When Mn3N4 (Pnma, orthorhombic) is calculated with r2SCAN meta-GGA, the modulus of elasticity in shear is 100 GPa and the modulus of elasticity is 257 GPa.
When Zn2FeCr3O8 (R-3m) is calculated with r2SCAN meta-GGA, the modulus of elasticity in shear is 74 GPa and the modulus of elasticity is 197 GPa.
When SiSeS (P21/c) is calculated with r2SCAN+rVV10, the modulus of elasticity in shear is 9 GPa and the modulus of elasticity is 24 GPa.
When Cd(C4H3O2N2)Cl·H2O (P2_1/c, monoclinic) is calculated with r2SCAN+rVV10, the modulus of elasticity in shear is 12 GPa and the modulus of elasticity is 31 GPa.